Computed values

Compound	Space group	Case	Method	Remark	Result
AuAgCuIn3	C2/m, no. 12	neutral Au on the Ag site (Au_Ag), supercell size: 36 atoms	r²SCAN+rVV10	-	density of states within about 0.4 eV of the Fermi energy 0.319 states/eV per atom
CrPd2Au6	C2/m	(001) surface, 18.2 Å film	PET-OMat-S (machine-learned potential)	not the ground state	γ_surf 1.05 J/m2
fergusonite LaNbO4	C2/c	Re substituting for Nb, 1 in 4	TASK	-	theoretical highest occupied to lowest unoccupied eigenvalue gap 1.250 eV
RhNiCu2	C2/m, no. 12	(010) surface plane, film thickness 6.4 Å	HSE06	doubtful: it includes the strain energy of another functional's geometry	γ_surf 1.25 J/m2
CuAl4	R-3m	(10-11) surface, 12.1 Å film	LDA	-	theoretical bandgap energy 0.00 eV
ordered InP0.25As0.5Sb0.25	I-42m, no. 121	(100) surface plane, film thickness 9.2 Å	r²SCAN+D3(BJ)	-	γ_surf 1.10 J/m2
ordered Ga0.25Al0.75Sb0.5As0.5	Amm2, no. 38	-	LC-ωPBE	-	theoretical bandgap energy 5.33 eV
ordered Ta0.8Nb0.2	I4/m, no. 87	-	PBEsol	-	elastic tensor component C33 284.6 GPa; elastic tensor component C44 66.33 GPa; VRH Poisson's ratio 0.357; polycrystalline longitudinal sound velocity 4.329 km s⁻¹; isotropic aggregate VS 2.038 km s⁻¹; ΘD (elastic) 262.4 K
CdZn6Se7	R3m, no. 160	neutral O interstitial (O_i), vs. pure elements, 42 atoms/cell	MACE-MPA-0 (machine-learned potential)	-	E_form -0.11 eV
La2Rh2Zn	C2/c, no. 15	(001) surface plane, film thickness 7.7 Å	r2SCAN	-	γ_surf 1.27 J/m2
Ca2YCu2	P4/mbm	neutral O interstitial, 30-atom cell, from the pure elements	r²SCAN-L	doubtful: it includes the strain energy of another functional's geometry	E_form -6.02 eV
LiLa2CuO2S2	P-4m2, no. 115	Cd dopant on a Cu site (Cd_Cu), 1 in every 4 substituted	AM05	-	theoretical widest DOS gap near the Fermi level EF 1.464 eV; theoretical highest occupied to lowest unoccupied eigenvalue gap 0.000 eV
BaZn2AlSn	I4mm, no. 107	(100) surface plane, film thickness 4.6 Å	rMS-RPBEl	-	E_vac − EF 3.22 eV
Au5AgZn4	P4/mmm, no. 123	Sn dopant on a Zn site (Sn_Zn) (8-fold site), 1 in every 16 substituted	PBEsol	doubtful	ΔE_sub 0.88 eV
In2BAs3	P3m1, no. 156	Cd dopant on an In site (Cd_In) (site 4 of 4), 1 in every 16 substituted	AM05	doubtful: it includes the strain energy of another functional's geometry	ΔE_sub 0.54 eV
L10 CoNi	-	(110) surface plane, film thickness 3.4 Å	LDA	-	net spin moment 1.24 μB/atom
GdSiO	C2/m	neutral Gd interstitial, 24-atom cell	r2SCAN	doubtful	total spin moment per cell 7.504 μB; highest spin moment of any atom 7.002 μB
TaAs2	I4/mmm	-	r2SCAN	-	heat of formation -0.23 eV/atom
ordered Sn0.4Ge0.6Se0.4Te0.6	R3m, no. 160	(11-20) surface plane, film thickness 4.2 Å	MACE-MPA-0 (machine-learned potential)	-	γ_surf 0.15 J/m2
CaCu6Si2	P4/mmm, no. 123	Pb dopant on a Si site (Pb_Si), 1 in every 8 substituted	r²SCAN+SOC	-	density of states within about 0.4 eV of the Fermi energy 0.283 states/eV per atom
yttrium orthoaluminate (YAlO3)	R-3c, no. 167	neutral vacant Al site (Va_Al), vs. pure elements, 40 atoms/cell	TM	doubtful: it includes the strain energy of another functional's geometry	E_form 12.46 eV
CuPtSb	Cmce, no. 64	(110) surface plane, film thickness 9.8 Å	optPBE-vdW	-	density of states within about 0.2 eV of the Fermi energy 0.438 states/eV per atom
Rh8Sn	I4/mmm, no. 139	(001) surface plane, film thickness 3.8 Å	r2SCAN	-	mean nearest-neighbour distance 2.581 angstrom; film thickness measured between the outermost atomic centers 2.559 angstrom; min. internuclear distance 2.527 angstrom
ordered Ge0.75Si0.25	Pmma, no. 51	Ga dopant on a Ge site (Ga_Ge) (site 3 of 3), 1 in every 24 substituted	r2SCAN	-	ΔE_sub 0.34 eV
silver tetraiodomercurate (Ag2HgI4)	I-42m, no. 121	(101) surface plane, film thickness 5.7 Å	HSE12s	-	E_vac − E_CBM 3.66 eV
SrMgCu2	P63/mmc	neutral Cu-on-Mg antisite, 32-atom cell	HSEsol	-	density of states within about 0.4 eV of the Fermi energy 0.395 states/eV per atom
TaIr2Ga	I4/mmm, no. 139	(100) surface plane, film thickness 8.0 Å	LDA	doubtful: it includes the strain energy of another functional's geometry	γ_surf 2.94 J/m2
Pd4CuGaAs	P4/mmm	neutral He interstitial, 28-atom cell	r²SCAN+D3(BJ)-ATM	-	density of states within about 0.4 eV of the Fermi energy 0.388 states/eV per atom
tetragonal SrCuO2	-	Fe dopant on a Cu site (Fe_Cu), 1 in every 8 substituted	r2SCAN	doubtful: the cells may be in different spin or electronic states, so their differences needn't come from the stated change	density of states within about 0.4 eV of the Fermi energy 0.085 states/eV per atom
Pt2Al3	P-3m1, no. 164	Ta dopant on a Pt site (Ta_Pt), 1 in every 18 substituted	rSCAN	doubtful: it includes the strain energy of another functional's geometry	ΔE_sub 5.01 eV
InAl2P2As	-	slab cut parallel to the (100) plane, slab thickness of about 8 Å, indexed in the ordered cell, As atoms nearest the surface replaced with N	PBEsol	-	VBM depth below vacuum 5.24 eV
Cu3SbSe4	P-43m	Sn substituting for Sb, 1 in 4	HSE06	-	density of states within about 0.4 eV of the Fermi energy 0.260 states/eV per atom